Calculated properties

Fe4VSe5 in No. 11; r²SCAN+rVV10; theoretical density: 5.59 g/cc; decomposition energy ΔE_d (compound minus competing phases): 59 meV per atom; E_coh: 4.28 eV per atom